DFT results

ScTaO4 (Pc), at 6 GPa | vdW-DF-C09 | CBM effective mass 1.64 m₀